| formula | system | method | remark | result |
|---|---|---|---|---|
| a-InGaZnO (In:Ga:Zn = 1:3:6) | 11 O atoms (those within 4 Å of the defect) at an O vacancy (charge 0; the missing O was bonded to 2 Ga and 2 Zn; nearest metals Ga at 1.5 Å, Zn at 1.6 Å, Zn at 2.3 Å, Ga at 2.7 Å and Ga at 3.5 Å) | r²SCAN | not checked against measurements; a learned potential made the glass | site-averaged initial-state O 1s CLBE shift relative to the same sites without the defect -0.06 eV |
| Se vacancy–Cl complex near the amorphous HfO2/monolayer WSe2 interface | interface 1, 1.6 Å deep in the monolayer WSe2 | HISS | one site in one model; its depth differs with its charge; the same calculation in HSE06 missed its lab check | +1/-1 transition energy above the valence-band top of single-layer WSe2 1.07 eV; -1/-2 transition energy above the valence-band top of single-layer WSe2 1.13 eV |
| In adatom on Cu(110) | - | GGA-PBEsol | the same calculation in r2SCAN+rVV10 missed its lab check on barriers | E_d (hopping, easiest direction) 0.215 eV; activation energy for adatom hopping in the second easiest direction 0.725 eV; energy barrier for the exchange mechanism with a surface atom 0.323 eV |
| SiH(OH)2–GeH3 + H2O (aqueous Si–Ge cleavage assisted by NH3, SiGe cluster model) | 3 additional explicit water molecules, 1 M etchant, associative mechanism | ωB97M-V/SMD//B3LYP-D4 | this method missed its lab check; ωB97M-V's barriers for Ge and SiGe are far above those from measured etch rates | gas-phase electronic contribution to the activation free energy at 25 °C -38.6 kJ mol⁻¹; contribution of implicit solvation to the free energy of activation at 25 °C 28.9 kJ mol⁻¹; zero-point energy contribution to the Gibbs free energy of activation at 25 °C 4.8 kJ mol⁻¹; ΔH_therm contribution to ΔG‡(25 °C) -3.5 kJ mol⁻¹; entropy term (-TΔS) of the free energy barrier at 25 °C 61.3 kJ mol⁻¹ |
| •Al≡N3 dangling bond with the Al replaced by Ge, near the interface of Si3N4 on polar-face Al0.25Ga0.75N | in Al0.25Ga0.75N, 0.7 Å from the metal-polar Al0.25Ga0.75N(0001)/Si3N4 interface (no. 1) | HISS | one site in one model; the defect moves or rebonds away from this site; the same calculation in HSE06 missed its lab check | ε(+2/+1) − E_VBM, Al0.25Ga0.75N 1.74 eV |
| aluminium nitride | Pd_Al, defects of charge -3 at 1×10²⁰ cm⁻³, no scattering by free electrons or holes, mean over crystal directions | PBEsol (partly with r2SCAN force constants) + T-matrix and Boltzmann transport | the same calculation in r2SCAN missed its lab check on dopants that give free carriers; the defect's scattering is probably a little low; from a small supercell, whose images affect the defect strongly; rough, as an atom is too loosely held to be harmonic | lattice thermal conductivity κ_L at 300 K including only the force-constant perturbation of the defect 113 W/m-K |
| Ge(111) whose top-layer Ge atoms each carry one Br | etch step (*Ge)3GeBr + NH3(g) → (*Ge)3Ge(NH2) + HBr(g) (NH3 replacing Br), lateral cell area of 1.25 nm² | HSE06-D3(BJ)//r2SCAN+rVV10 with a ωB97M-V cluster correction | not checked against measurements | energy of adsorption before the reaction step (negative if bound) -0.14 eV |
| 4H-carborundum | Ti_Si–Cl_C pair, 4H polytype, charge 0, spin 1/2, on the quasi-cubic site of C and the quasi-cubic site of Si, about Cs symmetry, nucleus: Si with 4 C at 1.83 to 1.90 Å, 3.23 Å from the atom with the most spin, mean of 2 alike | HSE | the ground state is unsure | net spin within the atom's Voronoi cell 0.005 electrons; s-projected spin magnetization within the atom's PAW sphere 0.001 electrons; l = 1 component of the spin population in the atom's PAW sphere 0.002 electrons |
| Pca2₁ HfO2 with Al on 12.5% and Mo on 6.25% of the cation sites | no applied stress, one quasirandom Hf26Al4Mo2O64 supercell, lowest-energy route found for polarity inversion of 32 f.u., path unconstrained | r2SCAN+rVV10 | the saddle is unconfirmed | volume per cation site at the transition state 33.05 Å³; theoretical band gap (at the transition state) 2.1 eV |
| O interstitial in low-density amorphous InGaZnO4 (4.75 g/cm³) | site adopting a peroxide structure at charge 0, where one O sits 1.96 Å from Zn and 2.13 Å from Ga, and the other 2.02 Å from Zn and 2.16 Å from In, electron chemical potential at the CBM, energies relative to ½O2 | HSE06 (relaxed in HSE06) | a learned potential made the glass; not checked against measurements, and a related check on crystals missed; one site in one model; a lower form exists | defect formation energy E^f[X^q] for q = 0 0.87 eV |
| hydroxylated (0001) surface of hexagonal La2O3 with 10.0 OH groups per nm² | C atom (in C3H7AlO; bonded to 3 H and C; one of 2 alike) of the adsorbed product of the step O-H* + O-AlMe(OiPr)* → (O)2Al(OiPr)* + CH4 (earlier: AlMe2(OiPr) monomer binds at O-H and loses Me as CH4), adsorbate coverage of 0.83 per nm² | r2SCAN ΔSCF on r2SCAN+rVV10 geometries | not checked against measurements; one of several forms of this termination; the surface is metastable, as it has a lower form; the product may have lower forms | initial-state part of the C 1s shift (relative to C bonded to 3 H and C in gaseous AlMe2(OiPr)) -0.26 eV |
| P21/c monoclinic phase of Hf0.5Zr0.5O2 with Sc dopants on 12.5% of cation sites and Mo co-dopants on 6.25% | zero external stress, random alloy modelled by one Hf13Zr13Sc4Mo2O64 SQS | HSE | - | mean static dielectric constant at fixed strain 19.8; smallest principal static relative permittivity, strain-clamped 15.8; ε_2^S (static, ε_1^S ≤ ε_2^S ≤ ε_3^S, principal values) 20.4; maximum principal static dielectric constant, strain-clamped 23.1 |